DFT results

SnCa$_{6}$GeO$_{2}$ (space group #123), (001) plane strained biaxially by +2.4%, remaining dimensions unchanged by r²SCAN (remark: doubtful: so small a gap may close between the k-points) → calculated E$_{g}$ 0.02 eV
tetragonal perovskite NbKO$_{3}$ by GW (G0W0 from PBE) → calculated E$_{g}$ 2.67 eV
ordered Al$_{0.5}$In$_{0.5}$Sb (space group #115) by HSE06@PBE → calculated minimum direct energy gap 1.343 eV
orthorhombic ZnSiN2 (space group Pna21), +0.5% biaxial strain in the (001) plane by TPSS → CBM effective mass 0.34 m_0